rhombohedral HgCd$_2$O$_3$ [R$\bar{3}$m], K$_{\mathrm{Hg}}$ center by r2SCAN, against HSE06's band edges → defect's donor level, below the conduction-band bottom 0.51 eV, defect's acceptor level, above the valence-band top 0.81 eV, defect's deepest level, from the nearer band edge 0.51 eV